Computed values

compound; space group; system; theory; remark; ΔH_soln (at solute saturation) [eV]; volume difference relative to the pure host [Å³ per solute atom]; solute magnetic moment [μB]
Ru2Y5; C2/c, monoclinic; Mn at infinite dilution; r²SCAN; it replaces Y; 0.65; -15.9; 4.1